Calculated properties

Formula; Symmetry; System; Method; Remark; Highest phonon wavenumber at q = 0 (without LO–TO splitting) [1/cm]
Ag2SbAlTe4; No. 5; -; PET-OMat-S (machine-learned potential); without LO-TO splitting; 277
SrRh2Se6; No. 162; -; PBEsol; without LO-TO splitting; 212
WMo3TiC5; No. 38; -; PET-OMat-S (machine-learned potential); without LO-TO splitting; 653
Cd3Al2O6; No. 160; -; MACE-MPA-0 (machine-learned potential); without LO-TO splitting; 607
Lu3FeO6; No. 36; -; PET-OMat-S (machine-learned potential); without LO-TO splitting; 654
ScZr7; No. 71; -; MACE-MPA-0 (machine-learned potential); without LO-TO splitting; 143
Cs2KHTe2O8; No. 12; -; r²SCAN+D3(BJ)-ATM; without LO-TO splitting; 1566
AgCu2I4; No. 111; -; MACE-MPA-0 (machine-learned potential); without LO-TO splitting; 140
InGe; F-43m; -; r2SCAN; without LO-TO splitting; 169
Cs2TlBr3; No. 71; -; vdW-DF2; without LO-TO splitting; 97
Bi2SbS4; No. 74; -; LDA; "doubtful: it relaxed to a cell whose proportions differ from the given one's by over 8%; without LO-TO splitting"; 270
CaRh3Ge2; No. 191; -; HISS; without LO-TO splitting; 290
Hf3Rh; No. 223; -; r2SCAN; without LO-TO splitting; 207
MgZn3O4; Pm; +1.5% uniaxial strain along [001]; PBEsol; without LO-TO splitting; 541
Ti8Cr; No. 139; -; PET-OMat-S (machine-learned potential); without LO-TO splitting; 240
YHBrI; No. 164; -; rev-vdW-DF2; without LO-TO splitting; 1026
ZrNb3Pt8; Immm; -; SevenNet-l3i5 (machine-learned potential); without LO-TO splitting; 200
ZrTi3Si2; Fmm2; -; PET-OMat-S (machine-learned potential); without LO-TO splitting; 402
CaIn2SrCl6; No. 146; -; PET-OMAD-S (machine-learned potential); without LO-TO splitting; 238
TiFe6Ge4Si2; No. 191; -; PET-OMat-S (machine-learned potential); without LO-TO splitting; 442
GaBiO4; No. 65; -; WC; without LO-TO splitting; 664
Cd6ZnTe7; No. 160; -; Stillinger-Weber (force field); without LO-TO splitting; 259
InGe2; I4/mmm; -; PBEsol; without LO-TO splitting; 122
FeNiCu2; No. 119; -; MACE-MPA-0 (machine-learned potential); without LO-TO splitting; 242
Sc3Ga; No. 139; -; SevenNet-0 (machine-learned potential); "doubtful: it relaxed to a cell whose proportions differ from the given one's by over 8%; without LO-TO splitting"; 179
BaCu2S2; No. 139; -; PBEsol; without LO-TO splitting; 298
Ta3Ru2; No. 166; -; PBEsol; without LO-TO splitting; 209
Ti3Cr2; No. 139; -; SevenNet-l3i5 (machine-learned potential); without LO-TO splitting; 286
ZrNbN; No. 129; -; PET-OMat-S (machine-learned potential); without LO-TO splitting; 514
Hf2ZrVN4; Pmmm; -; PET-OMat-S (machine-learned potential); without LO-TO splitting; 560
CoNi6Sb; No. 123; -; PBEsol; without LO-TO splitting; 277
Ba2CN2H2; P-3m1; -; PET-OMat-S (machine-learned potential); without LO-TO splitting; 2057